Simulation summary

Q: What does r²SCAN give for B impurity at the Σ7 (321)[-111] symmetric tilt grain boundary of face-centered cubic Rh (one solute atom per 0.81 nm²) (remark: only its sign was checked against measurements; the host has moments that may be an artifact)?
A: The Rice-Wang strengthening energy per solute atom (positive = strengthening, negative = embrittling), solute left at its as-cleaved site is 0.28 eV and the change in ideal work of separation per area, solute remaining where cleavage leaves it is 0.06 J/m^2.